Computed values

Calculations on BaZnIn2Ge (Imm2) with PET-OMat-S (machine-learned potential) (remark: without LO-TO splitting) yield a top zone-centre optical mode of 168 cm⁻¹.